cubic InPb₃ intermetallic in Pm3̄m, #221 | a calculation of the electrons' pair interaction (RPA screening on LDA's bands) | screened Coulomb interaction parameter μ: 0.24